When a neutral As vacancy (site 1 of 2) in La4BiAs2Se in P2/m (32-atom cell, from the pure elements) is calculated with vdW-DF-cx (remark: doubtful: it includes the strain energy of another functional's geometry), the formation energy is 4.34 eV. When Zr4SnSe10 in C2/m, No. 12 is calculated with HSE06+D3, the mean layer spacing is 6.327 Å. We ran GGA-PBEsol on a neutral gold antisite on the aluminum site (AuAl) in LaAu2AgAl2 in P-3m1, No. 164 (24-atom supercell, referenced to the pure elements) (remark: doubtful: it relaxed to a cell whose proportions differ from the given one's by over 8%) and found that its formation energy is 0.59 eV. We ran SCAN+rVV10 on a neutral W-on-Ta antisite (site 2 of 3) in Ta5W3 in P4/mmm (32-atom cell) and found that its D(E) averaged from about 0.4 eV below to about 0.4 eV above EF is 0.849 states/eV per atom. We ran r²SCAN on a tungsten substitutional on antimony (WSb) in Y6Sb2As3Te in P-1, No. 2 (1/6 substitution) and found that its D(E) averaged from about 0.4 eV below to about 0.4 eV above EF is 0.251 states/eV per atom. When a neutral Cr vacancy in CrAlF6 in P-31c (48-atom cell) is calculated with r²SCAN (remark: doubtful), the calculated max. energy gap near EF is 2.389 eV. We ran r²SCAN+rVV10 on an aluminum substitutional on platinum (AlPt) (next to 5 Ag and 3 Pt) in Sr2Pt5Ag5 in Pmmm, No. 47 (1/10 substitution) and found that its D(E) averaged from about 0.4 eV below to about 0.4 eV above EF is 0.335 states/eV per atom. We ran GGA-PBEsol on a gallium substitutional on zinc (GaZn) in Sc2ZnO4 spinel (1/4 substitution) and found that its substitution energy is 0.79 eV. When IrPt3B8 in Fmm2, No. 42 is calculated with r²SCAN (remark: doubtful: the cell and its end members may not have kept one structure), the enthalpy of mixing ΔH_mix from the Pmmn end members IrB2 and PtB2 is 15.22 meV/atom. We ran HSE on the (10-11) surface of SrO in P63/mmc, No. 194 (6.0 Å thick film) and found that its ionization potential is 5.28 eV. When a neutral barium vacancy defect (VBa) in Na2Ba2UO2S4 in P-1, No. 2 (44-atom supercell, referenced to the pure elements) is calculated with PET-OMat-S (machine-learned potential), the formation energy is 5.77 eV. When a neutral titanium antisite on the magnesium site (TiMg) in Li2MgTiO4 in I-4m2, No. 119 (periodic cell with 40 atoms) is calculated with HSE, the calculated max. energy gap near EF is 3.725 eV and the calculated E_LUMO − E_HOMO is 0.000 eV. We ran r²SCAN on an antimony substitutional on tin (SbSn) in IrSn in P-3m1, No. 164 (1/18 substitution) and found that its unit-cell edge length a is 3.992 Å, its lattice parameter c is 5.626 Å, its avg. dopant–NN distance (6 neighbors) is 2.662 Å and its volume change per atom is -0.016 %. When Cu2Sb-type MnAlGe in P4/nmm is calculated with PBEsol+DMFT, the max. long-lived d moment (PM state) is 2.130 Bohr magnetons and the max. instantaneous d moment is 2.696 Bohr magnetons. When TlHBr2 in I4/mcm, No. 140 is calculated with GGA-PBEsol, the effective mass of electrons is 0.27 m0. We ran r²SCAN on the (010) surface of Sr2ZnAl3 in Cm (4.7 Å film) and found that its mean NN distance is 2.844 Å, its slab thickness between the outermost nuclei is 3.064 Å and its shortest nearest-neighbor distance is 2.578 Å.